Simulation summary

Q: What does r2SCAN give for BaCaPtSi3 (Fmmm)?
A: The electrons per atom (filled shells, Ba 5p) is 6.0, the band centre from the Fermi level (filled shells, Ba 5p) is -13.17 eV, the electrons per atom (filled shells, Pt 5d) is 9.2, the band centre from the Fermi level (filled shells, Pt 5d) is -3.40 eV, the electrons per atom (filled shells, Si 3p) is 3.3 and the band centre from the Fermi level (filled shells, Si 3p) is -2.99 eV.

Task: estimate the r2SCAN result for RbNaTcO4 (I-4).
Answer: effective density of valence states at 300 K 8.3e+20 per cm³